Computed values

Compound	Case	Theory	Remark	Lowest stable charge [e]
zinc-blende ZnTe	Pb_Zn center	r2SCAN+rVV10 with HSE06 band edges	a further charge may be stable	0.00